First-principles data

tetragonal Sc2Hf3CN4 (space group I4/mmm) by r2SCAN meta-GGA → bulk modulus B 249 GPa
orthorhombic Ba2In2Si3O10S (space group Pca21) by r²SCAN+U ΔSCF, scaled to measurement → estimated energy of the first Ce³⁺ 4f–5d absorption band 3.78 eV